Computed values

formula & symmetry & theory & shear modulus [GPa] & elastic modulus [GPa] & Poisson's ratio ν & crystallographic density D$_{x}$ [g/cm3] & bulk modulus under hydrostatic loading [GPa] & elastic anisotropy (universal index) & lab value \\
\hline
Ni(SO$_{4}$)$_{2}$ & #146 & r²SCAN+U & 14.0 & 34.6 & 0.23 & 2.74 & 21.7 & 0.19 & - \\
La$_{2}$RuIr$_{3}$P$_{4}$ (lanthanum ruthenium iridium phosphide) & #115 & r²SCAN & 93.5 & 239 & 0.28 & 10.5 & 180 & 0.02 & - \\
ZnSeO$_{3}$·H$_{2}$O & #14 & r²SCAN+rVV10 & 23.6 & 57.9 & 0.23 & 4.06 & 28.7 & 1.7 & density = 3.83 g/cm³ (monoclinic) \\
Sc-Ru-Ir compound Sc$_{2}$RuIr & #123 & r²SCAN & 78.4 & 203 & 0.30 & 9.71 & 167 & 0.08 & - \\
Zr-Fe-Al compound Zr$_{2}$FeAl$_{3}$ & #166 & r²SCAN & 85.8 & 209 & 0.22 & 5.20 & 122 & 0.01 & - \\
LuYO$_{3}$ (lutetium yttrium oxide) & #194 & r²SCAN & 67.2 & 176 & 0.31 & 7.08 & 150 & 0.14 & - \\
Ba2CaIr & Immm & r²SCAN+rVV10 & 10.4 & 25.8 & 0.24 & 4.99 & 13.7 & 1.7 & - \\
V5Ru & Cmmm & r²SCAN & 61.3 & 168 & 0.37 & 7.48 & 223 & 1.2 & - \\
Hf-Ga compound Hf$_{2}$Ga & #140 & r²SCAN & 71.0 & 179 & 0.26 & 12.1 & 125 & 0.34 & - \\
ScTiSi2 & Amm2 & r²SCAN & 83.5 & 205 & 0.23 & 3.78 & 125 & 0.73 & - \\
YPdZnGe$_{2}$ (yttrium palladium zinc germanide) & #119 & r²SCAN & 49.8 & 130 & 0.30 & 7.50 & 108 & 0.11 & - \\
BaCa$_{2}$AgF$_{8}$ (barium calcium silver fluoride) & #2 & r²SCAN & 25.7 & 67.4 & 0.31 & 4.34 & 58.4 & 0.59 & - \\
ordered Ni$_{3}$Sn$_{0.75}$Si$_{0.25}$ & #123 & r²SCAN & 92.5 & 240 & 0.30 & 9.41 & 197 & 0.32 & - \\
BaCu3As3 & Pm-3n & r²SCAN & 16.1 & 44.9 & 0.40 & 6.19 & 74.3 & 0.74 & - \\
Ca$_{3}$Mo$_{2}$Si$_{3}$O$_{12}$ & #230 & r²SCAN+U & 70.0 & 181 & 0.29 & 4.21 & 146 & 0.27 & - \\
Ti-Cu-Zn compound TiCu$_{3}$Zn$_{9}$ & #12 & r²SCAN & 55.4 & 143 & 0.29 & 7.72 & 111 & 0.33 & - \\